Computed values

We ran transition-state theory on HSE06-D3(BJ)//r2SCAN+rVV10 on the reaction MoOF4 → MoOF3* + F* on OH-terminated amorphous Ta2O5 (4.7 OH nm⁻²) (lateral cell area 1.27 nm², under 10 Pa of gas) (remark: r2SCAN+rVV10 missed its lab check on sticking probabilities; includes a surface proton's move; one patch of a glass that a learned potential made; the slab has a lower form; with estimated vibrations) and found that its lg(k/s⁻¹) for the reaction starting from the adsorbed state, 250 °C is 5.0.

When the reaction O-[C4H12NSi]* + HfCp2Me2 → O-Hf(C5H5)2Me* + [C4H12NSi]Me (HfCp2Me2 = bis(cyclopentadienyl)dimethylhafnium) at a full inhibitor layer of bis(dimethylamino)dimethylsilane (bound by SiMe2(NMe2)2 + H* → SiC4H12N* + C2H7N; 1.7 per nm²) on OH-terminated amorphous HfO2 (6.7 OH nm⁻²) (lateral cell area 1.19 nm², under 10 Pa of gas) is calculated with transition-state theory on rev-vdW-DF2//r2SCAN+rVV10 (remark: not checked against measurements; a higher saddle may lie on the way; from a constrained structure, not a true saddle; one patch of a glass that a learned potential made; with estimated vibrations), the lg(k/s⁻¹) for the reaction starting from the adsorbed state, 250 °C is -21.0.

When the reaction [C2H5O]* + Ru(EtCp)2 → EtCp* + [C2H5O]Ru(EtCp) (Ru(EtCp)2 = bis(ethylcyclopentadienyl)ruthenium) at a full inhibitor layer of ethanol (bound by EtOH + OH* → C2H5O* + H2O; 5.4 per nm²) on OH-terminated amorphous Al2O3 (7.2 OH nm⁻²) (lateral cell area 1.11 nm², under 10 Pa of gas) is calculated with transition-state theory on optB88-vdW//r2SCAN+rVV10 (remark: not checked against measurements; from a constrained structure, not a true saddle; one patch of a glass that a learned potential made; the slab has a lower form; with estimated vibrations), the lg(k/s⁻¹) for the reaction starting from the adsorbed state, 250 °C is -33.1.

When the reaction N-H* + Ru(EtCp)(NC4H4) → N-Ru(EtCp)* + pyrrole (Ru(EtCp)(NC4H4) = (ethylcyclopentadienyl)(pyrrolyl)ruthenium) on β-Si3N4(0001) surface with OH and NH densities of 6.0 and 6.0 nm⁻², respectively (lateral cell area 1.50 nm², under 10 Pa of gas) is calculated with transition-state theory on rev-vdW-DF2//r2SCAN+rVV10 (remark: this method missed its lab check on sticking probabilities; a higher saddle may lie on the way; other bonds change too; the saddle may be that of another motion; the slab has a lower form; with estimated vibrations), the lg(k/s⁻¹) for the reaction starting from the adsorbed state, 250 °C is -0.7.

When the reaction RuCpEt(CO)2 → Ru(C5H5)Et(CO)* + CO* (RuCpEt(CO)2 = dicarbonyl(cyclopentadienyl)(ethyl)ruthenium) at a full inhibitor layer of acetic acid (bound by AcOH → C2H3O2* + ½ H2; 7.6 per nm²), less one molecule per cell, on bare Ru(0001) (1.57 nm² cell, gas at 10 Pa) is calculated with transition-state theory on optB88-vdW//r2SCAN+rVV10 (remark: not checked against measurements; a structure isn't fully relaxed; from a constrained structure, not a true saddle; with estimated vibrations), the lg(k/s⁻¹) for the reaction starting from the adsorbed state, 250 °C is -12.7.

We ran transition-state theory on ωB97M-V//r2SCAN+rVV10 on the reaction N-H* + MoOF4 → N-MoF4(OH)* on (3 NH2 + 1 NH3) per 4 top Al atoms on AlN(0001) (lateral cell area 1.00 nm², under 10 Pa of gas) (remark: r2SCAN+rVV10 missed its lab check on sticking probabilities; a lower path may exist; includes a surface proton's move; other bonds change too; the polar slab has an unscreened field; with estimated vibrations) and found that its lg(k/s⁻¹) for the reaction starting from the adsorbed state, 250 °C is 5.3.

We ran transition-state theory on optB88-vdW//r2SCAN+rVV10 on the reaction O-H* + Ru(tmm)(CO)3 → O-Ru(CO)3(tmm·H)* (Ru(tmm)(CO)3 = tricarbonyl(trimethylenemethane)ruthenium) at a full inhibitor layer of (dimethylamino)trimethylsilane (bound by SiMe3(NMe2) + H* → SiC3H9* + C2H7N; 3.0 per nm²) on monoclinic ZrO2(-111), hydroxylated (4.5 bridging OH per nm²) (lateral cell area 1.33 nm², under 10 Pa of gas) (remark: not checked against measurements; from a constrained structure, not a true saddle; with estimated vibrations) and found that its lg(k/s⁻¹) for the reaction starting from the adsorbed state, 250 °C is -27.3.

We ran transition-state theory on optB88-vdW//r2SCAN+rVV10 on the reaction MoOF4 → MoF4* + O* on W(110) (clean surface) (lateral cell area 1.13 nm², under 10 Pa of gas) (remark: r2SCAN+rVV10 missed its lab check on sticking probabilities; a higher saddle may lie on the way; the adsorbed molecule has a nearly broken bond) and found that its lg(k/s⁻¹) for the reaction starting from the adsorbed state, 250 °C is 12.5.

When the reaction Si-H* + PCl3 → Si-Cl* + PHCl2 on H-covered Si0.5Ge0.5(100)-(2×1) in which both atoms of every dimer carry one H each (lateral cell area 1.22 nm², under 10 Pa of gas) is calculated with transition-state theory on HSE06-D3(BJ)//r2SCAN+rVV10 (remark: r2SCAN+rVV10 missed its lab check on sticking probabilities; one random arrangement of the alloy; the saddle covers only part of the step; with estimated vibrations), the lg(k/s⁻¹) for the reaction starting from the adsorbed state, 250 °C is -1.1.

When the reaction O-[C5H13O2Si]* + MoO2Cl2 → O-MoOCl2(O[C5H13O2Si])* at a full inhibitor layer of trimethoxy(propyl)silane (bound by Si(nPr)(OMe)3 + H* → SiC5H13O2* + CH4O; 2.8 per nm²), less one molecule per cell, on amorphous SiO2 with 4.1 OH per nm² (1.45 nm² cell, gas at 10 Pa) is calculated with transition-state theory on optB88-vdW//r2SCAN+rVV10 (remark: not checked against measurements; from a constrained structure, not a true saddle; one patch of a glass that a learned potential made; the slab has a lower form; the true top may be higher; with estimated vibrations), the lg(k/s⁻¹) for the reaction starting from the adsorbed state, 400 °C is 2.2.

When the reaction Mo(CO)6 → Mo(CO)5* + CO* at a full inhibitor layer of 1-octanethiol (bound by OctSH → C8H17S* + ½ H2; 5.9 per nm²) on Mo(110) (clean surface) (lateral cell area 1.54 nm², under 10 Pa of gas) is calculated with transition-state theory on rev-vdW-DF2//r2SCAN+rVV10 (remark: not checked against measurements; from a constrained structure, not a true saddle; the inhibitors move aside, over an unknown barrier; the top may be a constrained point on the way into the layer; with estimated vibrations), the lg(k/s⁻¹) for the reaction starting from the adsorbed state, 250 °C is -52.9.

When the reaction [I]* + Hf(NMe2)4 → NMe2* + [I]Hf(NMe2)3 (Hf(NMe2)4 = tetrakis(dimethylamido)hafnium) at a full inhibitor layer of iodoethane (bound by EtI → C2H5* + I*; 2.7 per nm²), less one molecule per cell, on bare Cu(111) (1.48 nm² cell, gas at 10 Pa) is calculated with transition-state theory on rev-vdW-DF2//r2SCAN+rVV10 (remark: not checked against measurements; with estimated vibrations), the lg(k/s⁻¹) for the reaction starting from the adsorbed state, 250 °C is -2.5.